We ran PET-OMAD-S (machine-learned potential) on Ca2AgSn (P4/mmm) (remark: without LO-TO splitting) and found that its top zone-centre optical mode is 171 1/cm.